First-principles data

[r2SCAN+rVV10] amorphous SiO2 with 4.1 OH per nm², reaction O-H* + O-SiHMe2* → (O)2SiMe2* + H2 (later ligand exchange; following O-H* + SiH2Me2 → O-SiHMe2* + H2; the grafted Si is bonded to one O of the surface), 1.45 nm² cell (remark: one patch of a glass that a learned potential made): change in activation barrier due to zero-point energy = -0.13 eV, ZPE correction to the reaction energy, with separated products as the final state = -0.21 eV
[r2SCAN+rVV10] H-Si(111) surface with each top Si atom singly terminated, etch step (*Si)3Si(OCH3) + HCl(g) → (*Si)2SiCl(OCH3) + *SiH (HCl breaking the Si-Si back bond), lateral cell size: 1.15 nm²: ZPE correction to Ea (adsorbed state → TS) = -0.08 eV, zero-point energy correction to the TS energy with respect to the isolated reactants = -0.03 eV, ΔZPE for reactant adsorption = 0.05 eV, ZPE correction to the reaction energy (separated reactants → product) = 0.06 eV
[r2SCAN+rVV10] amorphous Si3N4 with 4.3 F and 4.3 NH per nm², etch step (*N)2SiF2 + Cl(g) → (*N)SiClF2 + *N• (Cl• breaking the Si-N back bond, from the Si side; once the site has reacted with 1 HF), site with one Si atom initially bonded to two F (1.58, 1.58 Å) and two N (1.73, 1.74 Å), 1.16 nm² surface cell (remark: one patch of a glass that a learned potential made; one site of one small amorphous model; the saddle covers only a later part of the step; the surface is metastable, as it has a lower form): ΔZPE of activation from the adsorbed state = -0.02 eV
[r2SCAN+rVV10] GaF3(01-12) with one added GaF3 unit, ligand transfer F* + AlCl(CH3)2 → CH3* + AlFCl(CH3), which hands CH3 to the added Ga atom (originally bonded to 6 F), in-plane supercell area: 2.01 nm2: ΔZPE of activation from the adsorbed state = -0.01 eV, ZPE correction to the transition-state energy (vs. separated reactants) = 0.04 eV, ΔZPE of adsorption before reaction = 0.05 eV, zero-point correction to ΔEr, non-interacting reactants to non-interacting products = 0.03 eV
[r2SCAN+rVV10] bare monoclinic WO3(001), etch step *OH + *OH → *O + H2O(g) (H2O forming from OH and a neighbouring OH; once the site has reacted with 2 HF), 1.08 nm² cell (remark: the initial surface may have a lower form): change in zero-point energy from initial state to transition state = -0.11 eV, ZPE correction to ΔEr to the separated products = -0.11 eV
[r2SCAN+rVV10] Al-adatom-stabilized clean AlN(0001)-(2×2) surface, reaction AlCl3(g) → AlCl2* + Cl* (dissociative adsorption; AlCl2 goes to the Al adatom and Cl to the Al rest atom) at an adatom and the nearest rest atom (bare Al and bare Al), 1.00 nm² simulation cell (remark: the saddle may be that of another motion): zero-point vibrational energy (ZPVE) correction to the barrier height, measured from the adsorbed state = 0.00 eV, ZPE correction to the transition state energy, referenced to the separated reactants = 0.01 eV
[r2SCAN+rVV10] otherwise clean Ge(001)-2×1, reaction SH* → S* + H* (decomposition of an adsorbed fragment; the group's H moves to a surface Ge atom that is bonded to its site, and its S atom bonds to a surface Ge atom that is two bonds from its site) at neighbouring atoms of two dimers in one row (Ge-SH and Ge-H), 2.56 nm² cell: change in activation barrier due to zero-point energy = -0.08 eV
[r2SCAN+rVV10] amorphous HfOF2 (a-HfOF2), ligand transfer F* + Si(CH3)4 → CH3* + SiF(CH3)3, which hands CH3 to a top Hf atom (originally bonded to 6 F), in-plane supercell area: 1.39 nm2 (remark: one site of one small amorphous model): ΔZPE of activation from the adsorbed state = -0.02 eV, ZPE correction to the transition-state energy (vs. separated reactants) = -0.02 eV, ΔZPE of adsorption before reaction = 0 eV, zero-point correction to ΔEr, non-interacting reactants to non-interacting products = -0.05 eV
[r2SCAN+rVV10] (100)-oriented β-ZrF4 surface, ligand transfer F* + Ga(NMe2)3 → NMe2* + GaF(NMe2)2, which hands NMe2 to a top Zr atom (originally bonded to 6 F), in-plane supercell area: 1.54 nm2: ΔZPE of activation from the adsorbed state = -0.02 eV, ZPE correction to the transition-state energy (vs. separated reactants) = 0.04 eV, ΔZPE of adsorption before reaction = 0.06 eV, zero-point correction to ΔEr, non-interacting reactants to non-interacting products = 0.01 eV
[r2SCAN+rVV10] clean Si(001)-2×1, strained by +1.5% in its plane, reaction Pb (adatom) + Si (top layer) → Pb (top layer) + Si (adatom) (an adatom's exchange into the top layer), 2.44 nm² cell (remark: a bare dimer is flat rather than buckled in some state; a structure isn't fully relaxed; its electronic state is in doubt; on this stretched face a flat dimer may be lower): change in activation barrier due to zero-point energy = -0.04 eV
[r2SCAN+rVV10] clean AlAs(001) with the c(4×4)β reconstruction, reaction AsH2C(CH3)3(g) → AsHC(CH3)3* + H* (dissociative adsorption) at the two atoms of one dimer (bare As and bare As), central dimer of the block, 1.28 nm² surface cell: zero-point vibrational energy (ZPVE) correction to the barrier height, measured from the adsorbed state = -0.07 eV, ZPE correction to the transition state energy, referenced to the separated reactants = -0.07 eV, zero-point correction to E_ads before reaction = 0.00 eV
[r2SCAN+rVV10] otherwise H-covered 4H-SiC(0001), reaction H(g) + Cl* → HCl(g) (abstraction by a radical) at a surface Si atom, a neighbouring Si bears H, 0.98 nm² cell: zero-point vibrational energy (ZPVE) correction to the barrier height, measured from the adsorbed state = 0.04 eV, ZPE correction to the transition state energy, referenced to the separated reactants = 0.05 eV, zero-point correction to E_ads before reaction = 0.01 eV, change in the reaction energy on including ZPE, for separated reactants going to separated products = 0.13 eV
[r2SCAN+rVV10] hydroxylated rutile-phase SnO2(110) bearing 4.7 terminal and 4.7 bridging OH groups per nm², reaction O-InEt2* + H2O → O-InEt(OH)* + C2H6 (co-reactant's ligand exchange; following O-H* + InEt3 → O-InEt2* + C2H6; the grafted In is bonded to one O and one OH of the surface), 1.29 nm² simulation cell (remark: sensitive to the slab's thickness): zero-point vibrational energy (ZPVE) correction to the barrier height, measured from the adsorbed state = -0.15 eV, ZPE correction to the transition state energy, referenced to the separated reactants = -0.04 eV, zero-point correction to E_ads before reaction = 0.11 eV, change in the reaction energy on including ZPE, for separated reactants going to separated products = 0.08 eV
[r2SCAN+rVV10] hydroxylated α-Al2O3(0001), with 5.1 terminal OH and 5.1 bridging OH per nm², reaction O-H* + WF6 → O-WF5* + HF (first ligand exchange), 1.37 nm² cell: ΔZPE (adsorbed reactants → transition state) = -0.11 eV, ZPE correction to the TS energy (relative to separated reactants) = -0.04 eV, zero-point correction to the adsorption energy of the unreacted molecule = 0.07 eV, reaction zero-point energy change ΔZPE (infinitely separated reactants to infinitely separated products) = -0.06 eV
[r2SCAN+rVV10] otherwise clean Si(001)-2×1 with a top layer of Ge, reaction C3H7* → H* + C3H6(g) (β-hydride elimination; the group's β H atom goes to a surface Ge atom that is two bonds from its site) at the two atoms of one dimer (Ge-C3H7 and Ge-H), computational cell spanning 2.36 nm^2: ΔE_ZPE for the activation barrier = -0.18 eV
[r2SCAN+rVV10] bare zinc-blende ZnS(110), etch step *ZnBr + HBr(g) → *ZnBr-Br + H (on 1 S), where Br is shared with Zn (HBr splitting its H-Br bond; once the site has reacted with 1 HBr), 1.22 nm² cell (remark: the saddle covers only a later part of the step): zero-point energy correction to the activation barrier, measured from the initial state of the path = 0.02 eV, ZPE correction to the transition-state energy (vs. separated reactants) = 0.09 eV
[r2SCAN+rVV10] InN(0001):H, reaction N2H4(g) + H* → N2H3* + H2(g) (exchange with a surface group; the molecule's H atom bonds to the surface group's H atom, and the rest of the molecule stays on the surface) at a surface In atom, 3/4 ML H, 1.30 nm² supercell (remark: other bonds change too): zero-point vibrational energy (ZPVE) correction to the barrier height, measured from the adsorbed state = -0.13 eV, ZPE correction to the transition state energy, referenced to the separated reactants = -0.02 eV, zero-point correction to E_ads before reaction = 0.11 eV, change in the reaction energy on including ZPE, for separated reactants going to separated products = -0.13 eV
[r2SCAN+rVV10] clean copper (111) surface, reaction Ta(NMe2)5 → Ta(NMe2)4* + NMe2* (dissociative adsorption), 0.88 nm² simulation cell (remark: crowded by its periodic images): zero-point vibrational energy (ZPVE) correction to the barrier height, measured from the adsorbed state = -0.03 eV, ZPE correction to the transition state energy, referenced to the separated reactants = -0.04 eV
[r2SCAN+rVV10] six-coordinate site of α-AlF3(01-12), ligand transfer F* + AlH(CH3)2 → H* + AlF(CH3)2, which hands H to a top Al atom (originally bonded to 6 F), in-plane supercell area: 1.92 nm2: zero-point energy correction to the activation barrier, measured from the initial state of the path = -0.04 eV, ZPE correction to the transition-state energy (vs. separated reactants) = 0.09 eV, ΔZPE of adsorption before reaction = 0.13 eV, zero-point correction to ΔEr, non-interacting reactants to non-interacting products = 0.03 eV
[r2SCAN+rVV10] adsorbate-free rutile-type TiO2(110), etch step *TiF + HF(g) → *TiF-F + H (on 1 O) (HF splitting its H-F bond; once the site has reacted with 1 HF), in-plane supercell area: 1.15 nm2 (remark: sensitive to the slab's thickness): ΔZPE of activation from the adsorbed state = 0.00 eV, ZPE correction to the transition-state energy (vs. separated reactants) = 0.07 eV, ΔZPE of adsorption before reaction = 0.08 eV, zero-point energy correction to the reaction energy, from separated reactants to product = 0.11 eV